First-principles data

1. Pd2Cu5 (C2/m): r2SCAN density of states within about 0.4 eV of the Fermi energy 0.295 states/eV per atom
2. W2MoVSe8 (Pmm2), point defect Vac_W⁰ (site 2 of 2), 24-atom host supercell: r2SCAN+rVV10 (remark: doubtful: a missing or small moment may come from starting with too little spin, or none) density of states within about 0.4 eV of the Fermi energy 0.606 states/eV per atom
3. NbWMo2Te8 (P-6m2): r2SCAN density of states within about 0.4 eV of the Fermi energy 0.300 states/eV per atom
4. WFeCo2 (P4/mmm), point defect Ru_Fe, 1-in-8 replacement: r2SCAN+rVV10 density of states within about 0.4 eV of the Fermi energy 0.751 states/eV per atom